{"compound": "Hf2TiSe4S2", "space_group": "C2/m", "method": "rVV10", "remark": "doubtful: the cell and its end members may not have kept one structure", "energy of mixing from Hf2TiS6 and Hf2TiSe6 in the C2/m structure [meV/atom]": -4.537}